DFT results

Compound, Symmetry, System, Theory, Remark, Result
a-Ga-Zn-O (cation ratio Ga:Zn = 1:2), -, "Zn atom (bonded to 4 O; 3.00 Å from the defect) at interstitial H (charge -1; as a hydroxyl; nearest metals Ga at 2.4 Å, Ga at 2.6 Å, Zn at 2.6 Å, Zn at 2.8 Å and Zn at 3.0 Å)", LAK on r2SCAN geometries, "such values missed their lab check; a learned potential made the glass; metals trap two of the electrons, and in HSE06 such forms are almost never as stable as charge +1", nuclear quadrupole coupling constant C_Q of ⁶⁷Zn 25.3 MHz
gaseous LaCl2(NHtBu)⁺, -, "doublet, rearranged, cation of: (tert-butylamido)dichlorolanthanum", ωB97X-D3(BJ), -, zero-point energy 3.791 eV
zinc-blende ZnSe, F-43m, "vacancy of Zn next to a vacancy of Zn, in its lowest form at each charge", r²SCAN, not checked against measurements, "relaxation volume ΔV_rel of the -2 charge state, Fermi energy at the valence band edge -15.3 Å^3; Ω_rel for q = -2 with EF at the conduction-band minimum -36.4 Å^3; minimum dE_f/dε over defect orientations for biaxial tensile strain in the (001) plane, q = -2, EF at the VBM 20 meV/%; biaxial strain coefficient of the defect formation energy ((001) plane, tensile positive), highest value over all orientations, charge state -2, Fermi energy at the valence-band edge 115 meV/%; dE_f/dε for uniaxial stress ∥ [110] (ε > 0 in tension, q = -2, EF = E_VBM, min. over orientations) 5 meV/%; maximum strain derivative of the defect formation energy over orientations, uniaxial tension along [110], charge state -2, Fermi level at the VBM 91 meV/%"
IrSi, Pnma, "Sn on Si's site, rich limits set by the pure elements or spontaneous vacancies, ignoring other compounds", RPBE on r2SCAN geometries, not checked against measurements, "solution energy of Sn under Ir-rich conditions, relative to bulk Sn 0.10 eV; solution energy of Sn under Si-rich conditions, relative to bulk Sn 1.43 eV"
clausthalite (PbSe), -, "P_i, in the growth that favours it most, with chemical potentials relative to the elements of 0 eV for P", r2SCAN+rVV10 with HSE06 band edges, a lower state may be missing; not checked against measurements, "E_f(q = +3, EF = E_VBM) 1.92 eV; E_f(q = +2, EF = E_VBM) 2.61 eV; E_f(q = 0, EF = E_VBM) 2.64 eV; E_f(q = -1, EF = E_VBM) 2.96 eV"
a-In-Zn-O (cation ratio In:Zn = 2:1), -, "O atom (bonded to 3 In; 3.97 Å from the defect) at an O vacancy holding one H (charge +1; as H on metal; the missing O was bonded to 3 In; nearest metals In at 1.7 Å, In at 2.0 Å, In at 3.3 Å, Zn at 3.5 Å and In at 3.6 Å)", LAK on r2SCAN geometries, such values missed their lab check; a learned potential made the glass; includes a lasting rearrangement of the glass, ¹⁷O C_Q 4.66 MHz
"In2O3(111) (bixbyite, hydroxylated, bridging OH: 3.4 nm⁻²)", -, "Ga atom (in CH4GaO; bonded to O and C, and to 2 O of the surface) of the adsorbed product of the step O-GaMe2* + H2O → O-GaMe(OH)* + CH4 (earlier: GaMe3 binds at O-H and loses Me as CH4), coverage 0.56 per nm²", r2SCAN ΔSCF on r2SCAN+rVV10 geometries, "its lab check passed, but had no case like this; its calibration, in a metal, may not carry over; the product may have lower forms", "Ga 2p3/2 BE (vs. E_vac of the adsorbate-free surface, one-point calibration to experiment) 1121.58 eV"
"dissociation of adsorbed CH4 into adsorbed CH3 and H on the Cl-covered, Si-terminated NbSi2(10-12) surface (3.9 Cl nm⁻²)", -, 1.53 nm² cell, rev-vdW-DF2, this method missed its lab check on clean surfaces' barriers, "energy barrier for the surface reaction from the adsorbed initial state 1.44 eV; ETS − E(separately adsorbed products) 1.56 eV; transition-state energy relative to the gas-phase reactant 1.28 eV; transition-state energy relative to that on the clean surface, both referenced to the gas phase 0.31 eV"
the gas-phase insertion InF3 + SiHCl → In(SiHClF)F2, -, -, r2SCAN-D4//ωB97X-D3(BJ), -, heat of reaction ΔH at 298 K -343.5 kJ/mol
H-covered InN(0001), -, "reaction NH3(g) + H* → NH2* + H2(g) (exchange with a surface group; the molecule's H atom bonds to the surface group's H atom, and the rest of the molecule stays on the surface) at a surface In atom, H on three top atoms in four, 1.30 nm² cell", r2SCAN+rVV10, the saddle covers only a later part of the step; the saddle may be that of another motion, QTAIM (Bader) charge of the reacting In atom at the transition state 1.57 e; QTAIM (Bader) charge of the reacting N atom at the transition state -1.25 e
amorphous HfO2 on amorphous InGa3Zn2O8, -, added F atom (bonded to 1 Ga at 1.92 Å and 1 In at 2.09 Å with an angle of 131°; 2.5 Å into the amorphous InGa3Zn2O8 from the interface) at an O vacancy with added 2 F (charge 0; 2.4 Å into the amorphous InGa3Zn2O8 from the interface) in a stack, HSE06 ΔSCF, atoms' shifts narrowly missed their lab check; one small model of the interface, F 1s BE vs. amorphous InGa3Zn2O8 VBM (calibrated to one measured line) 682.59 eV
a-In-Zn-O (cation ratio In:Zn = 1:1), -, "In atom (bonded to 5 O; 3.90 Å from the defect) at an O vacancy holding one H (charge +1; as H on metal; the missing O was bonded to 1 In and 3 Zn; nearest metals In at 1.8 Å, Zn at 2.1 Å, Zn at 2.3 Å, Zn at 3.1 Å and Zn at 3.3 Å)", HSE06 on r2SCAN geometries, "such values missed their lab check, which had only other elements; a learned potential made the glass; includes a lasting rearrangement of the glass; the sign means little, as η is near 1", ¹¹⁵In quadrupolar coupling constant C_Q -310 MHz
pristine Cu(110), -, "ordered monolayer of the carboxylic acid C9H18O2 (R-COOH → RCOO* + ½ H2, R = octyl), 3.72 molecules per nm², 1 per cell", rev-vdW-DF2, this kind of calculation missed its lab check, "z_max(molecules) − z_max(uncoated surface), excluding H atoms 9.4 Å"
wurtzite GaN, -, "Li_Ga–O_N, net spin 2 μB at charge +1 and 1 μB at charge 0", HISS, such values missed their lab check, "reorganization energy in charge state +1, from the optimized geometry of charge state 0 0.79 eV; SHR in charge state +1, from the geometry of charge state 0 19; effective mode energy in charge state +1, one-dimensional +1/0 configuration coordinate 36 meV; reorganization energy in charge state 0, from the optimized geometry of charge state +1 0.95 eV; SHR in charge state 0, from the geometry of charge state +1 19; effective mode energy in charge state 0, one-dimensional +1/0 configuration coordinate 46 meV"
ZB InP, -, "O_P–Si_In, charge +1, spin 1/2, about Cs symmetry, nucleus: In with 1 O at 2.27 Å and 3 P at 2.55 to 2.65 Å, 4.02 Å from the atom with the most spin", HSE06, this charge is never the stable one, Voronoi atomic spin population ρ 0.047 electrons; integrated s spin density inside the atomic PAW sphere 0.006 electrons; local p-channel spin population (PAW-sphere projection) 0.019 electrons; atomic d spin population ρd (PAW sphere) 0.001 electrons
"hydroxylated α-Al2O3(0001), with 15.3 bridging OH per nm²", -, "ordered monolayer of the aminosilane C16H34F3NSi (O-H* + R-SiMe2(NMe2) → O-SiMe2R* + HNMe2, R = 12,12,12-trifluorododecyl), 2.56 molecules per nm², 2 per cell", r2SCAN+rVV10 on rev-vdW-DF2 geometries, this kind of calculation missed its lab check; such changes were mostly too negative, WF shift vs. uncoated substrate (flat-band vacuum-level step) 1.81 eV